Computed values

Task: estimate the DFT-PBEsol result for rhombohedral Ga₄BAs₅ (R3m, rhombohedral) (remark: without LO-TO splitting).
Answer: highest optical phonon frequency at Γ 616 cm-1

Task: estimate the MACE-MPA-0 (machine-learned potential) result for tetragonal Ti₆Nb₄CoPd (I4/mmm, tetragonal) ((110) biaxial strain, ε∥ = +1.5%, ε⊥ = 0) (remark: without LO-TO splitting).
Answer: highest optical phonon frequency at Γ 228 cm-1

Q: What does DFT-PBEsol give for orthorhombic CdBe₂S₂Se (Imm2, orthorhombic) (-0.8% strain applied along the [100] axis) (remark: without LO-TO splitting)?
A: The highest optical phonon frequency at Γ is 563 cm-1.

Task: estimate the PET-OMat-S (machine-learned potential) result for trigonal Cu₂GeTe₃ (copper germanium telluride) (P31m, trigonal) (remark: without LO-TO splitting).
Answer: highest optical phonon frequency at Γ 198 cm-1